Calculated properties

Calculations on La2Rh3Ge5 in Ibam with r2SCAN yield a volume of 18.9 Å³/atom.